First-principles data

SiCl4 adsorbed on hydroxylated m-ZrO2(001), 7.5 bridging OH nm⁻² (not dissociated, surface concentration 0.93E14 cm-2) was studied in r2SCAN+rVV10, where its shortest Cl-Zr bond length between adsorbate and surface equals 2.75 Å, its shortest Si-O bond length between adsorbate and surface equals 1.64 Å, its shortest hydrogen bond donated by surface O-H groups, H···Cl distance equals 2.25 Å and its maximum change in Si–Cl bond length upon adsorption equals 0.309 Å.